First-principles data

According to G0W0 with the Bethe-Salpeter equation (from r2SCAN), ordered Sc₀.₅Al₀.₅N (Pmc2₁) has a lowest direct exciton energy (G0W0+BSE) of 4.20 eV and a calculated binding energy of the exciton associated with the optical gap of 0.38 eV.
At the G0W0 with the Bethe-Salpeter equation (from r2SCAN) level, Li₃BN₂ (P4₂/mnm) shows a lowest direct exciton energy (G0W0+BSE) of 5.48 eV and a calculated binding energy of the exciton associated with the optical gap of 0.73 eV.
According to G0W0 with the Bethe-Salpeter equation (from r2SCAN), B₂S₃ (P2₁/c) has a lowest direct exciton energy (G0W0+BSE) of 3.22 eV and a calculated binding energy of the exciton associated with the optical gap of 0.80 eV.
According to G0W0 with the Bethe-Salpeter equation (from r2SCAN), TlNbTeO₆ (Ima2) has a lowest direct exciton energy (G0W0+BSE) of 4.17 eV and a calculated binding energy of the exciton associated with the optical gap of 0.73 eV.
According to G0W0 with the Wannier-Mott model (from r2SCAN), Tl₂SnO₃ (Pnma) (remark: with the binding by the Wannier-Mott model) has a lowest direct exciton energy (G0W0+BSE) of 2.53 eV.
According to G0W0 with the Wannier-Mott model (from r2SCAN), GaS (R-3m) (remark: with the binding by the Wannier-Mott model) has a lowest direct exciton energy (G0W0+BSE) of 2.87 eV.
At the G0W0 with the Bethe-Salpeter equation (from r2SCAN) level, RbTlO2 (R-3m) shows a lowest direct exciton energy (G0W0+BSE) of 2.03 eV and a calculated binding energy of the exciton associated with the optical gap of 0.23 eV.